Q: What does r²SCAN give for NbAl3 (I4/mmm) (D022 structure, under a constant hydrostatic pressure of 8 GPa, in tension along [001], other stresses relaxed, stress and strain counted from the hydrostatic state) (remark: past the first instability in r2SCAN)?
A: The Nb-Al bond length (most elongated bond of this type) under a tensile strain of 20% is 3.129 Å, the Nb-Al bond length (most elongated bond of this type) under a tensile strain of 22.5% is 3.170 Å, the Nb-Al bond length (most elongated bond of this type) under a tensile strain of 25% is 3.211 Å, the Nb-Al bond length (most elongated bond of this type) under a tensile strain of 27.5% is 3.253 Å, the Nb-Al bond length (most elongated bond of this type) under a tensile strain of 30% is 3.295 Å and the Nb-Al bond length (most elongated bond of this type) under a tensile strain of 32.5% is 3.337 Å.